indium gallium oxide (amorphous, 2 In per 1 Ga), In atom (bonded to 6 O at 2.07 to 2.30 Å), defect-free, quenched sample 6 by HSE06 on r²SCAN geometries (remark: such values missed their lab check, which had only other elements; a learned potential made the glass) → indium-115 quadrupolar coupling C_Q -248 MHz
amorphous In-Zn oxide (In:Zn = 2:1), In atom (bonded to 5 O; 3.66 Å from the defect) at two interstitial H from a split H2 (charge 0; as one H on metal and a hydroxyl; the metals nearest to either H are Zn at 1.6 Å, Zn at 1.7 Å, In at 2.6 Å, Zn at 2.6 Å and In at 2.6 Å) by r²SCAN (remark: such values missed their lab check, which had only other elements; a learned potential made the glass) → indium-115 quadrupolar coupling C_Q -182 MHz, η (EFG) 0.52